Calculated properties

At the transition-state theory on r2SCAN+rVV10 level, the reaction O-H* + Ru(tmm)(CO)3 → O-Ru(CO)3(tmm·H)* (Ru(tmm)(CO)3 = tricarbonyl(trimethylenemethane)ruthenium) at a full inhibitor layer of acetylacetone (enol) (bound by Hacac + OH* → C5H7O2* + H2O; 3.0 per nm²), less one molecule per cell, on m-ZrO2(-111) hydroxylated with 4.5 bridging OH nm⁻² (supercell area 1.33 nm², p_gas = 10 Pa) (remark: not checked against measurements; the reference layer relaxed to a lower form; with estimated vibrations) shows an activation energy for reaction out of the adsorbed state from the Arrhenius equation at 250 °C of 1.52 eV, a base-10 logarithm of the Arrhenius A factor for reaction from the adsorbed precursor state in s⁻¹ at 250 °C of 13.2, a lg(k/s⁻¹) for the reaction starting from the adsorbed state, 250 °C of -1.4, a lg(k_rev/s⁻¹), T = 250 °C of 5.1 and a log₁₀ of the forward reaction rate per surface site (s⁻¹) at 250 °C, back reaction ignored of -10.1.